## triclinic AcBi2 in P-1, triclinic
r²SCAN+rVV10 results
density: 10.01 g/cm³
energy above competing phases: 9 meV/atom
cohesive energy: 3.83 eV/atom
states at Fermi level: 0.42 per eV per atom

## tetragonal AlGeRe in P4/nmm, tetragonal
Meep, on r²SCAN with the gap of HSE06 results
contrast of the mask's dense lines: 92.4 %
mask's difference in best focus between two pitches: 5.0 nm

## Rh3Sn2Bi in P-62m
r²SCAN results
bulk modulus: 141 GPa

## rhombohedral GeO6Pb2Zr in R3m, rhombohedral
r²SCAN, static, by perturbation theory results
static d for like polarisations in the best direction: 2.09 pm/V
powder's static d: 1.61 pm/V

## triclinic As12BaCs11YZr5 in P1, triclinic
r²SCAN results
formation energy: -0.94 eV per atom

## monoclinic SeTe2 in P2_1/c, monoclinic
HSE06 results
calculated band gap: 1.23 eV

## Os4Ga2Al2Ge3 in P-4c2, (102) surface
r²SCAN results
remark: may be polar
surface energy: 2.08 J/m²

## rhombohedral CaO2Zn in R-3m, rhombohedral
r²SCAN results
net magnetic moment: 0.00 μB per atom

## RbSbF4 in Ama2
r²SCAN results
net magnetic moment: 0.00 μB per atom

## Ni2In-type CoMnSi, (0001)-oriented surface
r²SCAN results
remark: perhaps lowered by a distortion
surface energy: 1.50 J/m²

## GeN2S2O8F6 in P21/c
HSE06 results
calculated least direct gap: 3.80 eV

## orthorhombic vanadium(III) oxyfluoride in Pnma, orthorhombic
r²SCAN+U results
largest atomic moment: 1.53 μB
magnetisation: 0.64 T
lead of parallel spins over the best other order: 4 meV per magnetic atom

## Mn3Al4Ge2 in Immm
r²SCAN results
formation energy: -0.12 eV per atom

## CuBS2 in Pna21
HSE06 results
formation energy: -0.46 eV per atom

## trigonal Ag3LiSe6Ti2 in P31m, trigonal
r²SCAN+rVV10 results
shear modulus: 11 GPa
Young's modulus: 32 GPa

## α-silver gallate in R-3m, rhombohedral, (01-12)-oriented surface
r²SCAN+rVV10 results
ionization potential: 5.51 eV